Computed values

r²SCAN run on thorium nickel beryllium silicide ThNiBeSi2 in I-4m2, no. 119 finished: magnetic moment = 0.0 μB/atom
GGA-PBE run on BeCdSi2P4 in I-42m, no. 121 finished: magnetic moment = 0.0 μB/atom
GGA-PBE run on intermetallic ScTiSn in P63/mmc, no. 194 finished: magnetic moment = 0.0 μB/atom
r²SCAN run on barium palladium zinc phosphide BaPdZnP2 in I-4m2, no. 119 finished: magnetic moment = 0.0 μB/atom